DFT results

r²SCAN+rVV10 gives the band of the Si-O stretch of O bonded to Hf and Si (mixed with the Hf-O stretch of O bonded to Hf and Si; one mode per cell) at the reacting site before the step Hf-O-H* + ZrCl4 → Hf-O-ZrCl3* + HCl (earlier: HfCl4 binds at O-H and loses Cl as HCl, then H2O replaces the grafted group's Cl with OH, releasing HCl (three times)) on SiO₂(101) (α-cristobalite, 4.9 single silanols/nm²) (lateral cell size 1.6 nm²) (remark: not checked against measurements) an infrared intensity I⊥ (per cell, field perpendicular to the surface plane) of 490 km/mol.